| crystal | case | theory | remark | energy change on adsorption of the intact reactant (negative if bound) [eV] | energy of reaction (infinitely separated reactants to product) [eV] |
|---|---|---|---|---|---|
| (100) germanium with a 2×1 dimer reconstruction and every dimer atom singly H-terminated | etch step Br2(g) → Br (on a further H) + Br (on the site's own Ge and its neighbour Ge), with the surface's Ge-Ge (the named bond) and Ge-H parted, which frees HBr (the first reaction of Br2 near the Ge-Ge dimer bond of (*Ge)2(*GeH)GeBr), simulation cell of 1.28 nm² | r2SCAN+rVV10 | not checked against measurements | -0.43 | -1.14 |